DFT results

a single Al adatom at a B step (with a triangular microfacet), with In in every second site of its edge, of Al(111); transition-state theory on PBEsol with r2SCAN+rVV10's prefactor (remark: the same calculation in r2SCAN+rVV10 missed its lab check on barriers; the adatom is metastable, as it's lower once it enters or rearranges the surface; the added element's arrangement is assumed; only a scale, as the barrier is under 3 kT); Γ_hop per path on the terrace at 25 °C: 1.8e+11 s⁻¹; Γ_hop per path on the terrace at 100 °C: 3e+11 s⁻¹; Γ_hop per path on the terrace at 250 °C: 5.7e+11 s⁻¹; Γ_hop per path on the terrace at 400 °C: 8.1e+11 s⁻¹
the gas-phase reaction GeH3(OEt) → GeH2(OEt) + H; PBE0-D3(BJ); ΔH_diss(298 K) of the bond: 332.5 kJ mol⁻¹; ΔS(298 K, 1 bar) for the reaction: 122 J/(mol K)
the gas-phase reaction ZrF4(NH2Me) → ZrF4 + MeNH2; PBE0-D3(BJ) (remark: not checked against measurements); ΔH_diss(298 K) of the bond: 99.3 kJ mol⁻¹; ΔS(298 K, 1 bar) for the reaction: 142 J/(mol K)
conversion of HF and GeH(GeH3)(SiH3)2 to GeHF(SiH3)2 and GeH4 in an aqueous medium, undissociated molecules at 1 mol/L in pure water, no explicit solvent; ωB97M-V/SMD//B3LYP-D4 (remark: checked against only a few measurements; the continuum hydrates HF too weakly); ΔG at 25 °C: -11.8 kJ mol⁻¹; Eel(products) − Eel(reactants): 0.2 kJ mol⁻¹